Calculated properties

| Crystal | Case | Functional | Remark | (1+/1-) charge transition level below the CBM [eV] |
|---|---|---|---|---|
| N_O in low-density a-InGaZnO₄ (5.24 g/cm³) | at an O site originally bonded to Ga at 1.82 Å, Ga at 1.89 Å, Zn at 2.03 Å | HSE | a learned potential made the glass; not checked against measurements, and a related check on crystals missed; the RPA puts such levels lower in energy; one site in one model | 1.16 |